We ran MN15 on silver incorporated on the molybdenum sublattice in wolframite-type magnesium molybdate (1/4 substitution) and found that its calculated E_gap (HOMO-LUMO) is 2.785 eV, its total spin magnetic moment of the cell is 1 Bohr magnetons and its maximum atom-resolved spin moment is 0.570 Bohr magnetons.
When the RhCoCuAl3 (010) surface (#38) (t_film = 6.2 Å) is calculated with r²SCAN, the electron work function is 4.81 eV.
We ran LDA on Nb3Ni2 (#139) and found that its DOS within ~0.4 eV of EF is 0.993 states/eV per atom.
When a neutral Al-on-Ga antisite (next to 1 Al, 8 Ga and 3 Y) in YGa4Al (Pmma) (48-atom cell, from the pure elements) is calculated with HSE (remark: doubtful: it includes the strain energy of another functional's geometry), the formation energy is 0.08 eV.
We ran BEEF-vdW on a gold substitutional in austenite (iron) (1/27 substitution) and found that its substitution energy E_sub is 0.44 eV.
When the (110) surface of Fe2PtPd (P4/mmm) (9.5 Å film) is calculated with GGA-PBEsol, the average nearest-neighbour interatomic distance is 2.589 Å, the height difference between the highest and lowest nuclei in the film is 7.591 Å and the shortest interatomic contact is 2.536 Å.
When Sr3Nb4O12 (#204) is calculated with HSE, the DOS within ~0.4 eV of EF is 0.151 states/eV per atom.
When a neutral Cr vacancy (site 2 of 3) in Cr3NbTi2N6 (P3m1) (48-atom cell) is calculated with HISS, the total spin magnetic moment of the cell is 28.97 Bohr magnetons and the maximum atom-resolved spin moment is 2.647 Bohr magnetons.
When a neutral antimony vacancy (site 6 of 7) in InAl6Sb7 (#160) (42 atoms/cell) is calculated with BEEF-vdW (remark: doubtful), the total spin magnetic moment of the cell is 0.109 Bohr magnetons and the maximum atom-resolved spin moment is 0.010 Bohr magnetons.
When the (100) surface of Hf2TiC2 (C2/m) (9.5 Å film) is calculated with r²SCAN, the average nearest-neighbour interatomic distance is 2.120 Å, the height difference between the highest and lowest nuclei in the film is 7.971 Å and the shortest interatomic contact is 1.976 Å.
When a 2D sheet of Hf3S4SeTe (#8) (1 monolayer) is calculated with LDA, the E_vac − E_VBM is 5.34 eV.
When Zn substituting for In in HfPdAgIn (F-43m) (1 in 8) is calculated with HSE (remark: doubtful), the substitution energy E_sub is 0.41 eV.
When La4Y4SnGe3O2 (Amm2) is calculated with GGA-PBEsol, the average volume per atom is 24.2 Å³ per atom.
We ran GGA-PBEsol on the chalcopyrite silver indium diselenide (110) surface (#122) (t_film = 6.4 Å) and found that its EA is 4.38 eV.
We ran r²SCAN on neutral tin on the palladium site (11-fold site) in Pd5SnSe (#123) (28-atom cell, μi = μi(pure element)) and found that its formation energy is 1.07 eV.
When titanium incorporated on the niobium sublattice in ordered Ta0.75Nb0.25Mo (#123) (1/4 substitution) is calculated with GGA-PBEsol, the DOS within ~0.4 eV of EF is 0.753 states/eV per atom.